Computed values

Within PBEsol, Ag_Sb (q = 0) in RbNaAgSb (space group P21/m) (32 atoms per supercell, pure elements as reference) is found to have a formation enthalpy of 2.57 eV.